DFT results

Ba2ZrSnO6 (Fm-3m); HSE06 hybrid DFT (remark: doubtful: the cell and its end members may not have kept one structure); energy relative to the composition-weighted average of BaSnO3 and BaZrO3 in their Pm-3m forms -23.70 meV/atom